| compound | symmetry | theory | F_vib(50 K) [meV atom⁻¹] | F_vib(100 K) [meV atom⁻¹] | F_vib(200 K) [meV atom⁻¹] | F_vib(298 K) [meV atom⁻¹] | F_vib(600 K) [meV atom⁻¹] | F_vib(1000 K) [meV atom⁻¹] |
|---|---|---|---|---|---|---|---|---|
| Ba3Al2Si2 | Immm | DFT-r2SCAN | 28 | 23 | 0.0 | -34 | -181 | -434 |
| BaAg2GeSe3S | P1 | r²SCAN+rVV10 | 23 | 16 | -12 | -50 | -213 | -487 |